{"compound": "zinc-blende GaAs", "space_group": "F4̄3m", "system": "As antisite on the Ga site paired with a Ga-site vacancy, charge 0, spin 1/2, about C1 symmetry, nucleus: As with 4 Ga at 2.46 to 2.48 Å, 4.06 Å from the atom with the most spin", "method": "HSE06", "remark": "probably depends on the cell's size", "quadrupole coupling eQVzz/h of ⁷⁵As [MHz]": 24.4, "field-gradient asymmetry η": 0.47, "net spin on the atom (in its Voronoi cell) [electrons]": 0.044, "net s spin on the atom (in its PAW sphere) [electrons]": 0.001, "net p spin on the atom (in its PAW sphere) [electrons]": 0.026}